Computed values

Q: What does PET-OMat-S (machine-learned potential) give for PbSnS2 (R-3m)?
A: The modulus of rigidity (Hill average) is 26.52 GPa, the Hill-averaged Young's modulus is 68.42 GPa, the elastic constant C11 is 87.75 GPa, the elastic constant C12 is 30.30 GPa, the elastic constant C13 is 44.27 GPa and the elastic constant C33 is 74.80 GPa.